[DFT (r2SCAN)] La12Ni6Zn (Im-3): interband ε_2 at 3 eV = 12, interband ε_2 at 5 eV = 6.0
[r²SCAN+rVV10] K4Y3ThS8 (R-3m): interband ε_2 at 0.5 eV = 0.10, interband ε_2 at 0.75 eV = 0.13, interband ε_2 at 1 eV = 0.10, interband ε_2 at 1.25 eV = 0.56, interband ε_2 at 1.5 eV = 1.0, interband ε_2 at 2 eV = 0.07